{"compound": "tetragonal BaSrZrSnO6", "space_group": "I4/mmm", "method": "rigid-ion Morse (force field)", "remark": "doubtful: the cell and its end members may not have kept one structure", "excess enthalpy over a mechanical mixture of P4/mmm Ba2ZrSnO6 and P4/mmm Sr2ZrSnO6 [meV per atom]": 1.242}